{"compound": "H at the Σ9 (221)[11̄0] symmetric tilt grain boundary in fcc Cu", "system": "interstitial, 2.61 solute atoms/nm²", "method": "LAK + Landauer transport", "remark": "the same calculation in r2SCAN missed its lab check on pure metals' clean boundaries", "ΔγGB (specific resistance change from the clean GB) [fΩ m²]": 0.045, "ASR (area-specific resistance) [fΩ m²]": 0.298, "electron reflection coefficient R (mean) [%]": 25.3, "conductance per area from the Landauer formula [×10¹⁵ S/m²]": 0.8503}
{"compound": "Ru-site Al at a CsCl-type RuAl asymmetrical GB (Σ75, (3 4̄ 0)/(2 1̄1 10), 52.2°)", "system": "lowest-energy configuration found, 1.5 antisites/nm²", "method": "PBEsol + Landauer transport", "remark": "the same calculation in r2SCAN missed its lab check on pure metals' clean boundaries; includes any change in the boundary's own structure", "ΔγGB (specific resistance change from the clean GB) [fΩ m²]": 0.17}
{"compound": "Mg solutes at the symmetric Σ7 (213̄0)[0001] tilt boundary in hcp Ru", "system": "occupying Ru lattice sites, 3.28 solutes per nm²", "method": "LAK + Landauer transport", "remark": "the same calculation in r2SCAN missed its lab check on pure metals' clean boundaries; may not be converged", "ΔγGB (specific resistance change from the clean GB) [fΩ m²]": 0.285, "ASR (area-specific resistance) [fΩ m²]": 0.863, "electron reflection coefficient R (mean) [%]": 55.9, "conductance per area from the Landauer formula [×10¹⁵ S/m²]": 0.6470}
{"compound": "bcc Mo Σ9 (221)[11̄0] symmetrical tilt grain boundary containing Si", "system": "occupying Mo lattice sites, 1.12 solutes per nm²", "method": "LAK + Landauer transport", "remark": "the same calculation in r2SCAN missed its lab check on pure metals' clean boundaries; may not be converged", "ΔγGB (specific resistance change from the clean GB) [fΩ m²]": -0.055, "ASR (area-specific resistance) [fΩ m²]": 0.890, "electron reflection coefficient R (mean) [%]": 50.6, "conductance per area from the Landauer formula [×10¹⁵ S/m²]": 0.5687}
{"compound": "Ti at the Σ3(111)[11̄0] coherent twin boundary in fcc Rh", "system": "occupying Rh lattice sites, 1.33 solutes per nm²", "method": "PBEsol + Landauer transport", "remark": "the same calculation in r2SCAN missed its lab check on pure metals' clean boundaries; may not be converged", "ΔγGB (specific resistance change from the clean GB) [fΩ m²]": 0.0703, "ASR (area-specific resistance) [fΩ m²]": 0.148, "electron reflection coefficient R (mean) [%]": 24.6, "conductance per area from the Landauer formula [×10¹⁵ S/m²]": 1.659}
{"compound": "H solutes at the symmetric Σ11 (113)[11̄0] tilt boundary in fcc Ir", "system": "interstitial, 8.16 solute atoms/nm²", "method": "PBEsol + SOC + Landauer transport", "remark": "the same calculation in r2SCAN missed its lab check on pure metals' clean boundaries; may not be converged", "ΔγGB (specific resistance change from the clean GB) [fΩ m²]": 0.029, "ASR (area-specific resistance) [fΩ m²]": 0.357, "electron reflection coefficient R (mean) [%]": 40.9, "conductance per area from the Landauer formula [×10¹⁵ S/m²]": 1.146}
{"compound": "C at the asymmetric 52.2° grain boundary (3 -4 0)/(2 -11 10) (Σ75) in CsCl-type NiAl", "system": "lowest arrangement found, 1.63 solute atoms per nm²", "method": "PBEsol + Landauer transport", "remark": "the same calculation in r2SCAN missed its lab check on pure metals' clean boundaries; the solute changed the boundary's structure; may not be converged", "ΔγGB (specific resistance change from the clean GB) [fΩ m²]": 0.053, "ASR (area-specific resistance) [fΩ m²]": 0.742, "average electron reflection coefficient, incident from the (3 4̄ 0) grain [%]": 43.2, "average electron reflection coefficient, incident from the (2 1̄1 10) grain [%]": 43.6, "conductance per area from the Landauer formula [×10¹⁵ S/m²]": 0.5852}